First-principles data

Q: What does GGA-PBE give for Mo6AgS8 Chevrel phase?
A: The calculated band gap is 0.00 eV.
Experiment gives it a band gap of 0 eV (Chevrel, a metal, no gap).